Simulation summary

With TASK, we obtain for O vacancy near the amorphous HfO2/amorphous In2O3 interface (a-HfO2 side, 4.2 Å from interface 2, site with 3 Hf nearest neighbors) (remark: one site in one model; shallow levels aren't counted; a lower structure may be missing) a Fermi-level-independent charge state in the band gap of amorphous In2O3 of 2 e.